Compound  Symmetry  Case  Method  Result
TaW3S8  Pmm2  at 8 GPa  r2SCAN+D3(BJ)  lattice constant a 3.148 Å; lattice constant b 11.50 Å; lattice constant c 5.457 Å; density 8.314 g/cm³; mean distance to the nearest neighbour 2.390 Å
TiSn2S6  P-3m1  +1.2% biaxial strain in the (0001) plane  PBE+D3(BJ)  lattice constant a 3.621 Å; lattice constant c 17.01 Å; density 4.105 g/cm³; mean distance to the nearest neighbour 2.537 Å; shortest distance from Ti to its first shell of neighbours 2.471 Å; longest distance from Ti to its first shell of neighbours 2.471 Å